Simulation summary

Calculations on the reaction O-Sb(NMe2)2* + H2O → O-Sb(NMe2)(OH)* + HNMe2 (co-reactant's ligand exchange; following O-H* + Sb(NMe2)3 → O-Sb(NMe2)2* + HNMe2; the grafted Sb is bonded to one O of the surface) on SiO2(101) surface (α-cristobalite) bearing 4.9 OH/nm² as single silanols (cell cross-section 1.63 nm² parallel to the surface) with ωB97M-V//r2SCAN+rVV10 (remark: r2SCAN+rVV10 missed its lab check on barriers; a higher saddle may lie on the way; the saddle covers only a later part of the step) yield an activation barrier from the adsorbed state of 0.52 eV and a transition-state energy relative to the separated reactants of -0.12 eV.

With HSE06-D3(BJ)//r2SCAN+rVV10, we obtain for the reaction Br* + H* → HBr(g) (recombinative desorption) at the two atoms of one dimer (Ge-Br and Ge-H) on otherwise Cl-covered Ge(001) with a (2×1) reconstruction (cell cross-section 2.56 nm² parallel to the surface) (remark: r2SCAN+rVV10 missed its lab check on barriers) a ΔE‡ of 1.57 eV, a reverse barrier from the adsorbed products of 0.08 eV and an overall activation energy, largest rise from any state to a later one, with desorption included of 2.16 eV.

Calculations on the etch step (*N)2SiF2 + HF(g) → (*N)SiF3 + *NH (HF breaking the Si-N back bond; once the site has reacted with 1 HF; the site also has a dative bond to *NH2) on β-Si3N4(0001) with 6.0 × 10¹⁴ OH/cm² and 6.0 × 10¹⁴ NH/cm² (computational cell spanning 1.50 nm² in the surface plane) with r2SCAN+rVV10 (remark: this method missed its lab check on barriers; the saddle covers only part of the step; the surface is metastable, as it has a lower form) yield an energy barrier from the adsorbed reactants to the transition state of 0.73 eV, a transition-state energy relative to the separated reactants of -0.02 eV and an E_a (reverse) of 1.04 eV.